DFT results

Task: estimate the ωB97X-D3(BJ) result for the gas-phase insertion Ti(CH3)Cl3 + SiCl2 → Ti(SiCl2CH3)Cl3.
Answer: q_Hirshfeld(Ti) in the product 0.34 e and q_Hirshfeld(Si) in the product 0.24 e